- Ti3As4 (space group I-43d): DFT (r2SCAN) volume 16.9 Å³ per atom
- Mo3WN2 (space group Pmm2), +2% [001] uniaxial strain: DFT (r2SCAN) volume 12.1 Å³ per atom
- Ge3Si (space group P-4m2), at 2 GPa: DFT-PBEsol volume 21.6 Å³ per atom
- Y2MoAl3 (space group R-3m): DFT-PBEsol volume 19.6 Å³ per atom